AgGaSe2 (space group P-4m2), +2.4% uniaxial strain along [110] by PET-OMat-S (machine-learned potential) → elastic strain energy 1.334 meV atom⁻¹, stress along the uniaxial loading direction (positive for tension) 0.717 GPa
SnGe7 (space group I-42m) by PBEsol → heat of formation 0.2 eV atom⁻¹
V2RbCsN4 (space group F-43m) by r2SCAN → lowest zone-center optical phonon frequency (negative if imaginary) 57.97 1/cm
BiLaNa2Se2S2 (space group P2/m) by r2SCAN+D4 → calculated band gap 1.9 eV
AlAsO4 (space group P3121) by vdW-DF2 → calculated band gap 3.5 eV
ZnPbS2 (space group Pmn2_1) by rVV10 → cell volume per atom 26 A^3/atom
VTaLa2O8 (space group I-4m2) by r2SCAN0 → calculated band gap 6.1 eV
HfZr2SnC4 (space group P3m1) by PET-OMAD-S (machine-learned potential) → single-crystal elastic constant C44 37.32 GPa, VRH Poisson's ratio 0.380, longitudinal sound velocity vl (polycrystalline) 5.424 km/s, transverse sound velocity vt of the polycrystalline aggregate 2.388 km/s, elastic Debye temperature θD 318.7 K